Crystal & Theory & E − E$_{start}$ [eV] \\
\hline
Si: the Si(001) surface with 3 O and 1 H added, structure ead46a & DFT-r2SCAN & -0.37 \\